α-cristobalite SiO2(101) surface with 4.9 single silanol groups per nm², band of the Hf-O stretch of O bonded to C and Hf (mixed with the skeletal bend at O bonded to C and Hf; one mode per cell) at the reacting site after the step O-HfCl3* + glycol → O-HfCl2(OCH2CH2OH)* + HCl (earlier: HfCl4 binds at O-H and loses Cl as HCl), 1.6 nm² surface cell | DFT-PBEsol (remark: not checked against measurements; another conformer than in r2SCAN+rVV10; the product may have lower forms) | infrared band strength per cell for out-of-plane polarisation 3.4 km/mol